Calculated properties

DFT-LDA gives Sn2Si2CGe3 [Pmm2] a bulk modulus K of 84 GPa.

DFT (PBEsol) predicts that ordered Ga0.25Al0.75Sb0.75As0.25 [R3m] has a bulk modulus K of 56 GPa.

PET-OMat-S (machine-learned potential) gives CsCaP [P4/nmm] a bulk modulus K of 21 GPa.

DFT (PBEsol) gives WNbMoAl [P4mm] a bulk modulus K of 210 GPa.

DFT (PBEsol) predicts that SrIrNi [Imma] has a bulk modulus K of 127 GPa.

PET-OMat-S (machine-learned potential) predicts that La2RuPd [Amm2] has a bulk modulus K of 62 GPa.

PET-OMAD-S (machine-learned potential) gives TiV2C2 [R-3m] a bulk modulus K of 219 GPa.

HSE06 hybrid DFT predicts that IrCuAl2 [Fm-3m] has a bulk modulus K of 183 GPa.

HSE03 gives In4NP2Sb [P-4m2] a bulk modulus K of 70 GPa.

SevenNet-l3i5 (machine-learned potential) predicts that V2WTa2 [R-3m] has a bulk modulus K of 224 GPa.

PET-OMAD-S (machine-learned potential) gives Ga2AlPAs2 [Imm2] a bulk modulus K of 70 GPa.

HISS predicts that Nb2BAs [P63/mmc] has a bulk modulus K of 221 GPa.

DFT (PBEsol) predicts that YCo2P2 [I4/mmm] has a bulk modulus K of 166 GPa.

DFT (PBEsol) predicts that La3P2S [Immm] has a bulk modulus K of 82 GPa.

DFT (PBEsol) predicts that HfTa2CN2 [I4mm] has a bulk modulus K of 310 GPa.

DFT (PBEsol) gives Y2Ti2SiGe [Imma] a bulk modulus K of 95 GPa.